{"compound": "monoclinic HfO2(010) between TiN(001) electrodes", "system": "O atom (bonded to 2 Hf at 1.99 to 2.01 Å and 1 Ti at 2.36 Å; 2.0 Å from the defect's centre; 2.3 Å into the monoclinic HfO2(010) from the electrode's outer plane) at an O vacancy (4.2 Å into the monoclinic HfO2(010) from the electrode's outer plane) in a stack", "method": "r2SCAN ΔSCF", "remark": "atoms' shifts narrowly missed their lab check; one small model of the interface; the stack has a lower, rebuilt form; atoms move off their sites; the oxide's binding energies are probably too high", "core-level O 1s binding energy (from the Fermi level, calibrated to one measured line) [eV]": 531.05}
{"compound": "oxygen vacancy with incorporated chlorine near the interface between amorphous Al2O3 and the amorphous InGaZnO4 beneath it", "system": "within non-crystalline InGaZnO4, 1.5 Å from interface no. 1", "method": "r²SCAN", "remark": "one site in one model; the carrier is trapped on other atoms nearby; not checked against measurements", "binding energy (positive if bound) relative to a free Cl atom (charge +1 before and after) [eV]": 3.77}
{"compound": "amorphous InGaZnO4", "system": "reaction In-O + H2O → In-OH + H-O of one molecule with one In-O bond, at one 2.12 Å bond picked for a low transition state, with the attacked In bonded to 6 O, and the leaving O to 1 Zn and 2 In at angles of 116° and 138° to the bond", "method": "transition-state theory on r2SCAN+rVV10", "remark": "not checked against measurements; a learned potential made the glass; other bonds change too; may be several orders of magnitude too high; the search is unsure in glasses with a metal; includes the molecule's move from another atom, where it may react more easily; the attacked bond doesn't fully break; no tunnelling or back reaction", "log10 of the rate constant in s⁻¹ (once the molecule is beside the bond, 25 °C)": 12.2}
{"compound": "amorphous In-Ga-Zn oxide (In:Ga:Zn = 1:1:4)", "system": "O atom (bonded to 1 In, 1 Ga and 2 Zn; to 2 In, 1 Ga and 1 Zn without the defect; 2.93 Å from the defect) at an O vacancy holding one H (charge -1; as H on metal; the missing O was bonded to 1 Ga and 3 Zn; nearest metals Ga at 1.7 Å, Zn at 2.0 Å, Zn at 2.5 Å, Zn at 2.6 Å and Zn at 3.3 Å)", "method": "r²SCAN", "remark": "not checked against measurements; a learned potential made the glass; it may ionize in a larger cell; metals trap two of the electrons, and in HSE06 such forms are almost never as stable as charge +1; includes a lasting rearrangement of the glass; without the cell's charged background, about 0.2 eV higher per unit of positive charge; with the core hole its sign may differ", "initial-state O 1s binding-energy shift (relative to its element's mean in the defect-free film) [eV]": 0.25, "initial-state O 1s binding-energy shift (relative to the same atom without the defect) [eV]": -0.36}
{"compound": "gas-phase oxidative addition MoCp(CO)(NO) + SiH2Cl2 → MoH(SiHCl2)Cp(CO)(NO)", "method": "ωB97X-V", "Hirshfeld charge on the Mo in the first reactant [e]": 0.43}
{"compound": "gas-phase reaction SiMe3(OEt) + NH3 → SiMe2(NH2)(OEt) + CH4", "method": "transition-state theory on PBE0-D3(BJ)", "remark": "not checked against measurements; the barrier from the reactants' complex may be much higher", "log10 of the rate per molecule in s⁻¹ under 100 Pa of the co-reactant (200 °C)": -18.5, "log10 of the rate per molecule in s⁻¹ under 100 Pa of the co-reactant (300 °C)": -14.8, "log10 of the rate per molecule in s⁻¹ under 100 Pa of the co-reactant (400 °C)": -12.2}
{"compound": "cluster of 6 W atoms on the bare (0001) surface of α-Al2O3", "system": "unreacted with the surface", "method": "HSE06+D3(BJ)//r2SCAN+rVV10", "remark": "the same calculation in r2SCAN+rVV10 missed its lab check; the flat form isn't level", "energy of the heaped or upright form less the flat-lying form [eV]": -0.11}
{"compound": "silicon on Mo sites in the tetragonal MoSi2(110) / Ta-terminated WC-type TaN(0001) coincidence interface", "system": "TaN strained 2.8% and 2.5% to fit a 4:9 surface-cell match at 0.1°, antisite density one per 0.71 nm²", "method": "PBEsol", "remark": "the same calculation in r2SCAN missed its lab check; an idealized interface, with no sites tried inside the TaN; the conductor would break within itself first", "Rice-Wang change in the work of separation per antisite atom (negative if embrittling) (antisite atom on the MoSi2 fracture surface) [eV]": -0.51}
{"compound": "gaseous Sc(C8H17N2)3 (C8H17N2 has SMILES CC[N-]C(C)=NC(C)(C)C)", "system": "from the crystal with space group P21/c, 4 formula units per primitive cell, hypothetical packing copied from the Gd analogue", "method": "rev-vdW-DF2", "dipole moment [D]": 0.76, "mean Sc-N bond length [Å]": 2.211}
{"compound": "trigonal V6C5", "method": "r2SCAN+rVV10//rev-vdW-DF2", "remark": "not checked against measurements", "harmonic free energy of formation at 200 °C [eV/atom]": -0.670, "harmonic free energy of formation at 300 °C [eV/atom]": -0.664, "harmonic free energy of formation at 400 °C [eV/atom]": -0.658}
{"compound": "Si_Te point defect in suspended monolayer 2H-MoTe2", "method": "dielectric-dependent range-separated hybrid r2SCAN", "remark": "a charge is only barely stable", "most stable charge with Fermi level in mid gap [e]": 0.00, "highest stable charge [e]": 1, "lowest stable charge [e]": -1}
{"compound": "polar orthorhombic ZrO2 with Sn substituting for 18.8% of the cations", "system": "cell and ions relaxed to zero stress, single Zr26Sn6O64 SQS cell, single-domain state, 1 along the long axis, 3 along P measured from the fluorite phase", "method": "r²SCAN", "remark": "not checked against measurements", "piezoelectric constant d33,f of a clamped film (along c) [pm/V]": -7.14}
{"compound": "dissociation of adsorbed HCHO into adsorbed CH2 and O on W(110)", "method": "rev-vdW-DF2", "remark": "not checked against measurements", "reaction energy (each species adsorbed separately) [eV]": -1.69}
{"compound": "diffusion of subsurface C toward the stepped Ir(211) surface", "system": "1.4 C nm⁻², initial state: lowest-energy site 2.15–4.3 Å deep, final state: lowest-energy site ≤ 2.15 Å deep", "method": "r2SCAN+rVV10 + harmonic transition-state theory on rescaled rev-vdW-DF2 geometries and vibrations", "log10 of the rate constant in s⁻¹ (200 °C)": -2.9, "log10 of the rate constant in s⁻¹ (300 °C)": -0.1, "log10 of the rate constant in s⁻¹ (400 °C)": 1.8}
{"compound": "the reaction C2H4* + O* → CH2CH* + OH* on Mo(110)", "method": "r2SCAN+rVV10//rev-vdW-DF2", "remark": "the same calculation in rev-vdW-DF2 missed its lab check", "activation barrier from the separately adsorbed reactants [eV]": 1.51}
{"compound": "a-In–Ga–Zn–O with cation ratio In:Ga:Zn = 2:2:1", "system": "O atom (bonded to 1 In, 1 Ga and 2 Zn at 1.87 to 2.47 Å), undefected host, quenched structure no. 4", "method": "r2SCAN with semicore states", "remark": "such values missed their lab check; a learned potential made the glass", "quadrupole coupling C_Q of ¹⁷O [MHz]": 3.83}
{"compound": "TiN(100) (bare) vs. a-Si3N4 (NH2: 4.3 nm⁻², NH: 4.3 nm⁻²)", "system": "initial uptake of tricarbonyl(trimethylenemethane)ruthenium after the inhibitor aniline (100 Pa; a layer with a one-molecule gap in each cell wherever it stays), partial pressure of the precursor: 10 Pa", "method": "transition-state theory on optB88-vdW//r2SCAN+rVV10 (no better than guessing on published processes)", "remark": "r2SCAN+rVV10 missed its lab check on sticking probabilities; first steps on ideal surfaces, not a film's selectivity; one patch of a glass that a learned potential made; the limits are for a further step that takes 1 s or no time; the slab has a lower form; this approach missed its lab check on selectivity; uptake on TiN(100) is rough", "lower limit of log10 of the uptake rate on TiN(100) over that on Si3N4 (150 °C)": -10.6, "lower limit of log10 of the uptake rate on TiN(100) over that on Si3N4 (250 °C)": -11.1, "lower limit of log10 of the uptake rate on TiN(100) over that on Si3N4 (350 °C)": -11.4, "upper limit of log10 of the uptake rate on TiN(100) over that on Si3N4 (150 °C)": 2.5, "upper limit of log10 of the uptake rate on TiN(100) over that on Si3N4 (250 °C)": 3.0, "upper limit of log10 of the uptake rate on TiN(100) over that on Si3N4 (350 °C)": 2.2}
{"compound": "H-covered 4H-SiC(11-20)", "system": "reaction SiH3(g) + H* → SiH4(g) (abstraction by a radical) at a surface Si atom, slab model with a 1.07 nm² lateral cell", "method": "r2SCAN+rVV10", "zero-point correction to the activation barrier (from the adsorbed state) [eV]": -0.11, "zero-point correction to the transition-state energy (relative to the separated reactants) [eV]": -0.09, "zero-point correction to the adsorption energy before reaction [eV]": 0.02, "zero-point correction to the reaction energy (from the separated reactants to the separated products) [eV]": 0.03}
{"compound": "Ge on Sn's site in free-standing monolayer SnS (puckered)", "method": "rev-vdW-DF2", "remark": "a lower bound, as the guest's own compounds aren't counted; not checked against measurements", "formation energy when neutral (Sn-rich, with Ge from diamond-structure Ge) [eV]": 0.40, "formation energy when neutral (S-rich, with Ge from diamond-structure Ge) [eV]": -0.44}
{"compound": "hydrogenated amorphous silicon carbonitride (SiCN:H) with 39% H (modelled as Si36N22C28H54)", "system": "reaction Si-C + HBr → Si-Br + H-C of one molecule with one Si-C bond, at one 1.89 Å bond picked for a low transition state, with the attacked Si bonded to 1 H, 2 N and 1 C, and the leaving C to 1 H and 3 Si at angles of 99°, 112° and 124° to the bond", "method": "r2SCAN on r2SCAN+rVV10 geometries", "remark": "barely checked against measurements; the glass is a bond-switching model; probably about 0.2 eV too low, to judge by coupled cluster on molecules; the highest of 2 saddles", "transition-state energy (relative to the free gas and the empty glass) [eV]": 0.82, "activation barrier (from the molecule's lowest state beside the bond) [eV]": 1.04}
{"compound": "single gas-phase pair of neutral Be and N atoms", "system": "head-on approach along the lowest potential curve found, at the stated c.m. energy", "method": "scalar-relativistic Hartree-Fock", "remark": "not checked against measurements", "distance of closest approach (at 1 eV) [Å]": 1.250, "distance of closest approach (at 3 eV) [Å]": 1.151, "distance of closest approach (at 10 eV) [Å]": 0.951, "distance of closest approach (at 30 eV) [Å]": 0.749, "distance of closest approach (at 100 eV) [Å]": 0.478, "distance of closest approach (at 300 eV) [Å]": 0.3061}
{"compound": "strontium-doped HfO2, monoclinic P21/c polymorph, 3.12% cation-site substitution, 1.56% of O sites vacant as compensation", "system": "Hf31SrO63 SQS supercell, one configuration, matched to the polar phase's (001) plane at +1% biaxial strain, own lowest-energy orientation", "method": "r2SCAN+rVV10", "monoclinic angle [degrees]": 98.9, "volume per cation site [Å³]": 34.64, "mean in-plane stress (positive if tensile) [GPa]": 3.3}
{"compound": "aqueous species Ru(C3H4N2)(H2O)5³⁺", "system": "octahedral, doublet, ligand bound by 1 ring N, protonated at ring N; ligand, in any protonation state: imidazole", "method": "ωB97M-V/SMD//B3LYP-D4 with no outer waters", "intrinsic atomic orbital charge on Ru [e]": 1.40, "intrinsic atomic orbital charge on the imidazole ligand [e]": 0.41, "mean intrinsic atomic orbital charge per water ligand [e]": 0.24, "intrinsic atomic orbital charge on the most positive H [e]": 0.457, "spin population on Ru": 0.92}
{"compound": "electron-impact ion-pair formation from gas-phase SiF2ClBr giving SiF2Br⁺ and Cl⁻", "method": "r2SCAN-D4//ωB97X-D3(BJ)", "remark": "not checked against measurements", "thermochemical threshold energy at 0 K [eV]": 9.70}